{"compound": "Cu₈P(100) surface", "space_group": "I4/mmm, no. 139", "system": "3.8 Å film", "method": "r2SCAN+D3(BJ)", "E_surf [J/m2]": 2.20}
{"compound": "Au₃Ag₅Hf₂", "space_group": "Amm2, no. 38", "method": "SOGGA", "computed band-gap energy [eV]": 0.00}